Simulation summary

crystal & symmetry & case & method & calculated band gap [eV] \\
\hline
IrAg7 & Fm-3m & at 12 GPa & HSE06 hybrid DFT & 0.00 \\
Ti2Ag & I4/mmm & -2.25% uniaxial strain along [001], other dimensions held & DFT-LDA & 0.00 \\
Y-Pd-Al compound Y$_4$PdAl$_3$ & Pmm2 & - & BEEF-vdW & 0.00 \\
calcium vanadium chromium boride (CaVCrB$_6$) & Imm2 & +0.8% biaxial strain in the (001) plane & HSE12s & 0.00 \\
Pd-Ni-Au-In compound PdNi$_3$Au$_3$In$_5$ & P3m1 & - & HSE06 hybrid DFT & 0.00 \\
Cr3BP & Cmcm & on the lattice of Cr3CP & PBEsol+DMFT & 0.00 \\
cadmium tin selenide (Cd$_4$SnSe$_5$) & R$\bar{3}$m & on the lattice of Cd4SnS5 & TPSS & 0.00 \\
AlBSb2 & R3m & - & SCAN & 0.00 \\
Ti4NiAg & P4/mmm & +2% biaxial strain in the (110) plane, other dimensions held & HSEsol & 0.00 \\
magnesium lead zinc telluride (Mg$_2$PbZnTe$_4$) & Pm & - & HSE06 hybrid DFT & 1.27 \\
Hg$_3$SnSe$_2$Te$_2$ & P4/mmm & - & LDA (VWN) & 0.00 \\
CHN5O3 & Cc & - & GW (G0W0@LDA) & 6.46 \\